Calculated properties

formula & case & functional & remark & ²⁷Al isotropic hyperfine coupling constant [MHz] & ²⁷Al dipolar hyperfine coupling b (A∥ = a_iso + 2b) [MHz] \\
\hline
w-aluminium nitride & O-Ti pair (O_N–Ti_Al), charge 0, spin 1, about Cs symmetry, nucleus: Al with 4 N at 1.84 to 1.90 Å, 3.16 Å from the atom with the most spin, mean of 2 alike & DD-PBE0 on HSE06 geometries & the isotropic part lacks core polarization & 12.2 & 0.91 \\